Calculated properties

## indiffusion of atomic oxygen at the aluminum/ruthenium-terminated RuAl(110) surface, the most weakly bound atom of an adsorbed layer of 10.5 O atoms/nm² (8 per cell), with the others left on the surface, from its most stable site up to 2.15 Å deep to that 2.15 to 4.3 Å deep
rev-vdW-DF2 + harmonic transition-state theory results
remark: not checked against measurements
log₁₀ k (T = 200 °C, k in s⁻¹): -6.2
log₁₀ k (T = 300 °C, k in s⁻¹): -2.8
log₁₀ k (T = 400 °C, k in s⁻¹): -0.5

## outward diffusion of S at the Si-terminated C49-TiSi2(021) surface, axes a < c < b, 1.2 S atoms/nm², from its most stable site 2.37 to 4.73 Å deep to that up to 2.37 Å deep
rev-vdW-DF2 + harmonic transition-state theory results
remark: not checked against measurements; the real surface would probably be partly covered by its own adatoms; metastable, as a structure with a displaced host atom lies over 1 eV lower
log₁₀ k (T = 200 °C, k in s⁻¹): 2.2
log₁₀ k (T = 300 °C, k in s⁻¹): 4.1
log₁₀ k (T = 400 °C, k in s⁻¹): 5.4

## outward migration of atomic carbon at the scandium-terminated (010) surface of ScSi, axes c < a < b, 1.7 C atoms/nm², from its most stable site up to 2.15 Å deep to that on the surface
rev-vdW-DF2 + harmonic transition-state theory results
remark: not checked against measurements; a host atom moved far off its site; run without spin, though it may be magnetic
log₁₀ k (T = 200 °C, k in s⁻¹): -1.7
log₁₀ k (T = 300 °C, k in s⁻¹): 0.8
log₁₀ k (T = 400 °C, k in s⁻¹): 2.5

## nitrogen diffusion toward the stepped Rh(211) surface from below, 1.4 N atoms/nm², from its most stable site up to 2.15 Å deep to that on the surface
r2SCAN+rVV10 + harmonic transition-state theory on rescaled rev-vdW-DF2 geometries and vibrations results
remark: the same calculation in rev-vdW-DF2 missed its lab check; the slab may have a lower magnetic state
log₁₀ k (T = 200 °C, k in s⁻¹): 10.7
log₁₀ k (T = 300 °C, k in s⁻¹): 11.1
log₁₀ k (T = 400 °C, k in s⁻¹): 11.4